First-principles data

a-InGaZnO4 model prepared by cooling at 3 K/ps, O atom (bonded to 1 Ga and 2 Zn; 3.94 Å from the defect) at interstitial H (charge -1; as a hydroxyl; nearest metals Zn at 2.5 Å, Ga at 2.7 Å, Ga at 2.8 Å, Zn at 2.8 Å and In at 2.9 Å) by r2SCAN meta-GGA (remark: not checked against measurements; a learned potential made the glass; metals trap two of the electrons, and in HSE06 such forms are almost never as stable as charge +1; without the cell's charged background, about 0.2 eV higher per unit of positive charge; with the core hole its sign may differ) -> initial-state O 1s core-level binding energy shift relative to the O average in the defect-free film -0.63 eV, initial-state O 1s core-level shift (CLS) from the same atom's binding energy in the pristine structure 0.10 eV